DFT results

- (001) O2Sn surface (No. 62), slab thickness = 5.6 Å: HSE06 mean distance to the nearest neighbour 2.021 Å, distance between the film's outermost nuclei 4.929 Å, shortest distance between two atoms 1.955 Å
- Br2ClY (No. 12), nanosheet, N = 5 layers: r2SCAN+D3(BJ) mean distance to the nearest neighbour 2.719 Å, height between the outermost atoms 28.35 Å, mean spacing of the layers 6.290 Å
- (100) In3Sn surface (No. 139), slab thickness = 7.0 Å: r2SCAN mean distance to the nearest neighbour 3.269 Å, distance between the film's outermost nuclei 4.686 Å, shortest distance between two atoms 3.242 Å
- ZrTiNb2N4 (P3m1), (11-20) surface, 4.5 Å film: r2SCAN mean distance to the nearest neighbour 2.012 Å, distance between the film's outermost nuclei 3.044 Å, shortest distance between two atoms 1.890 Å